[derived from AMSET without the carriers' screening of phonons (r2SCAN's bands fitted to HSE06's, with spin-orbit coupling), and from the phonons' Boltzmann equation (r2SCAN+U)] Tl2Ni2O7 (Imma, #74): ZT_max (n-type, T = 900 K, κ_ph scaled from 300 K) = 0.46
[derived from AMSET without the carriers' screening of phonons (r2SCAN's bands fitted to HSE06's, with spin-orbit coupling), and from the phonons' Boltzmann equation (r2SCAN+rVV10)] Zr2Ni2InBi (I-42d), temperature: 300: ZT_max (n-type, T = 900 K, κ_ph scaled from 300 K) = 1.30
[derived from AMSET without the carriers' screening of phonons (r2SCAN's bands fitted to HSE06's, with spin-orbit coupling), and from the phonons' Boltzmann equation (r2SCAN)] LiMoO2 (P-1, #2), temperature: 300: ZT_max (n-type, T = 900 K, κ_ph scaled from 300 K) = 0.56
[derived from AMSET without the carriers' screening of phonons (r2SCAN's bands fitted to HSE06's, with spin-orbit coupling), and from the phonons' Boltzmann equation (r2SCAN)] SrLa2C6 (P21/c, #14), temperature: 300: ZT_max (n-type, T = 900 K, κ_ph scaled from 300 K) = 0.73
[derived from AMSET without the carriers' screening of phonons (r2SCAN's bands fitted to HSE06's, with spin-orbit coupling), and from the phonons' Boltzmann equation (r2SCAN)] chalcopyrite CuBSe2, temperature: 300: ZT_max (n-type, T = 900 K, κ_ph scaled from 300 K) = 0.92
[derived from AMSET without the carriers' screening of phonons (r2SCAN's bands fitted to HSE06's, with spin-orbit coupling), and from the phonons' Boltzmann equation (r2SCAN)] Ag2AuSn5P6 (Cm, #8): ZT_max (n-type, T = 900 K, κ_ph scaled from 300 K) = 4.16
[derived from AMSET without the carriers' screening of phonons (r2SCAN's bands fitted to HSE06's, with spin-orbit coupling), and from the phonons' Boltzmann equation (r2SCAN)] paracostibite (CoSbS), temperature: 300: ZT_max (n-type, T = 900 K, κ_ph scaled from 300 K) = 0.8
[derived from AMSET without the carriers' screening of phonons (r2SCAN's bands fitted to HSE06's, with spin-orbit coupling), and from the phonons' Boltzmann equation (r2SCAN+rVV10)] ordered Mg3As1.5P0.5 (P-3m1, #164), temperature: 300: ZT_max (n-type, T = 900 K, κ_ph scaled from 300 K) = 1.89
[derived from AMSET without the carriers' screening of phonons (r2SCAN's bands fitted to HSE06's, with spin-orbit coupling), and from the phonons' Boltzmann equation (r2SCAN)] WO3 (Pbcm, #57): ZT_max (n-type, T = 900 K, κ_ph scaled from 300 K) = 0.23
[derived from AMSET without the carriers' screening of phonons (r2SCAN's bands fitted to HSE06's, with spin-orbit coupling), and from the phonons' Boltzmann equation (r2SCAN+U)] Cu2ZnO4 (I41/amd, #141): ZT_max (n-type, T = 900 K, κ_ph scaled from 300 K) = 0.27
[derived from AMSET without the carriers' screening of phonons (r2SCAN's bands fitted to HSE06's, with spin-orbit coupling), and from the phonons' Boltzmann equation (r2SCAN+rVV10)] Sn3SeS2 (Pnma), temperature: 900, bands: hse06, carriers: electrons, doping: 19: ZT_max (n-type, T = 900 K, κ_ph scaled from 300 K) = 0.86
[derived from AMSET without the carriers' screening of phonons (r2SCAN's bands fitted to HSE06's, with spin-orbit coupling), and from the phonons' Boltzmann equation (r2SCAN)] α-CdP2: ZT_max (n-type, T = 900 K, κ_ph scaled from 300 K) = 0.6
[derived from AMSET without the carriers' screening of phonons (r2SCAN's bands fitted to HSE06's, with spin-orbit coupling), and from the phonons' Boltzmann equation (r2SCAN)] RbRaYWO6 (F-43m, #216), temperature: 300: ZT_max (n-type, T = 900 K, κ_ph scaled from 300 K) = 0.39
[derived from AMSET without the carriers' screening of phonons (r2SCAN's bands fitted to HSE06's, with spin-orbit coupling), and from the phonons' Boltzmann equation (r2SCAN)] AcAs (Fm-3m, #225), temperature: 900, bands: hse06, carriers: electrons, doping: 19: ZT_max (n-type, T = 900 K, κ_ph scaled from 300 K) = 0.47